DFT results

When the In-Ni pair (In on Ag's site and Ni on Ag's site) in Ag (Fm-3m) (108-site supercell, 2.76 Å apart, on lattice sites 2.90 Å apart, sharing 4 host neighbours) is calculated with DFT-r2SCAN, the closest Ni-Ag contact is 2.85 angstrom and the Ni off-site displacement is 0.03 angstrom.